compound; case; method; remark; dissociation energy at 0 K [eV]
the gas-phase dissociation GaBr3⁺ → GaBr2 + Br⁺; -; ωB97M-V//ωB97X-D3(BJ); not checked against measurements; 4.73
gas-phase dissociation AlEtCl⁺ → AlCl + C2H5⁺; -; ωB97M-V//ωB97X-D3(BJ); not checked against measurements; 2.35
WCl₅⁻(g) → WCl₄⁻(g) + Cl(g); -; ωB97M-V//ωB97X-D3(BJ); not checked against measurements; 3.92
the gas-phase dissociation SiMe2(OSiMe3)⁻ → SiMe(OSiMe3) + CH3⁻; -; ωB97M-V//ωB97X-D3(BJ); not checked against measurements; 3.27
gas-phase reaction RuHF₃⁻ → RuF₃ + H⁻; -; ωB97M-V//ωB97X-D3(BJ); not checked against measurements; 4.70
gas-phase dissociation Ru(acac)2(CO)2⁺ → Ru(acac)2(CO) + CO⁺; acac: acetylacetonato; ωB97M-V//ωB97X-D3(BJ); not checked against measurements; 8.43
the gas-phase dissociation GaMeI⁺ → GaMe⁺ + I; -; ωB97M-V//ωB97X-D3(BJ); not checked against measurements; 2.70
removal of a neutral CHF fragment from CHF₂CHF⁺ in vacuum to leave CHF₂⁺; parent molecule: 1,2,2-trifluoroethyl radical; ωB97M-V//ωB97X-D3(BJ); not checked against measurements; 3.14